Computed values

α-cristobalite SiO2(101) with 4.9 single silanols per nm², C atom (in C2H6Si; bonded to 3 H and Si; one of 2 alike) of the adsorbed product of the step O-SiMe2(NMe2)* + H → O-SiMe2* + HNMe2 (earlier: SiMe2(NMe2)2 binds at O-H and loses NMe2 as HNMe2), coverage 0.61 per nm²
functional: r²SCAN ΔSCF on r²SCAN+rVV10 geometries
remark: its lab check passed, but had no case like this; the product may have lower forms
C 1s binding energy (referenced to the vacuum level of the adsorbate-free surface, calibrated to one measured line): 290.00 eV